Calculated properties

Compound & Symmetry & System & Method & Remark & Result \\
\hline
NiMo$_{3}$ & Pm-3m & - & DFT (LDA) & - & mean atomic volume 13.7 Å^3/atom \\
IrRhAl2 & P4/mmm & 2 + 2 superlattice & DFT-PBE & doubtful & DOS within ~0.4 eV of E$_{F}$ 0.260 states/eV per atom \\
C15 Pt$_{2}$Ca & - & - & revPBE & - & mean atomic volume 19.5 Å^3/atom \\
Al$_{2}$RuCo & P4/mmm & 2:2 superlattice & DFT-PBE & - & DOS within ~0.4 eV of E$_{F}$ 0.579 states/eV per atom \\